Simulation summary

* diamond(111) contacted by WIr: r2SCAN with HSE06 band edges (remark: this method failed its lab check) n-type Schottky barrier 4.69 eV, p-type Schottky barrier 0.61 eV
* NiB(110) on KHoS₂(101̄4): r2SCAN+rVV10 with HSE06 band edges (remark: this method failed a lab check: a barrier's change between two metals on one substrate; 4f levels left out) n-type Schottky barrier 1.27 eV, p-type Schottky barrier 1.91 eV
* Ta₄AlC₃(0001) on SrTiO₃(100): r2SCAN+rVV10 with HSE06 band edges (remark: this method failed a lab check: a barrier's change between two metals on one substrate) n-type Schottky barrier 0.07 eV, p-type Schottky barrier 3.26 eV
* ZnSe(001) contacted by AuAl₂: r2SCAN with HSE06 band edges (remark: this method failed a lab check: a barrier's change between two contacts on one III–V crystal; this method failed a lab check: a barrier's change between two nitrides or other such compounds on Si or Ge) n-type Schottky barrier 0.82 eV, p-type Schottky barrier 1.47 eV
* Fe(110) on Y2SiO5(−111) (X2 oxyorthosilicate structure): r2SCAN+rVV10 with HSE06 band edges n-type Schottky barrier 2.72 eV
* P63/mmc Tc(0001) on P213 RuSi(110): r2SCAN+rVV10 with HSE06 band edges (remark: this method failed a lab check: a barrier's change between two metals on one substrate) n-type Schottky barrier 0.44 eV, p-type Schottky barrier 0.26 eV
* Sb(0001) on La₂Zr₂O₇(110): r2SCAN+rVV10 with HSE06 band edges (remark: this method failed a lab check: a barrier's change between two metals on one substrate) n-type Schottky barrier 3.10 eV, p-type Schottky barrier 2.44 eV
* AlN(101̄0) contacted by VRh: r2SCAN with HSE06 band edges (remark: this method failed its lab check) n-type Schottky barrier 2.74 eV, p-type Schottky barrier 2.87 eV
* film of Pd(111) on Ta₃N₅(011) (pseudobrookite structure): r2SCAN+rVV10 with HSE06 band edges n-type Schottky barrier 0.53 eV
* AlN(0001) contacted by RhO₂: r2SCAN with HSE06 band edges (remark: this method failed its lab check) n-type Schottky barrier 3.94 eV, p-type Schottky barrier 1.67 eV
* Si(100) contacted by C₄₉-TiSi₂, with B segregation: r2SCAN with HSE06 band edges (remark: this method failed its lab check) n-type Schottky barrier 0.62 eV, p-type Schottky barrier 0.50 eV
* Ni₃N(101̄1) on LaCuO₂(112̄0): r2SCAN+rVV10 with HSE06 band edges (remark: this method failed a lab check: a barrier's change between two metals on one substrate) n-type Schottky barrier 1.75 eV, p-type Schottky barrier 2.07 eV